First-principles data

Within r²SCAN, the (101) surface of Hf4MoGe3 in I4/mcm (11.7 Å film) is found to have a DOS near EF (about ±0.2 eV) of 0.572 states/eV per atom.

Within PBEsol, the (010) surface plane of monoclinic TiPd in P2₁/m (6.8 Å film) is found to have a DOS near EF (about ±0.2 eV) of 1.613 states/eV per atom.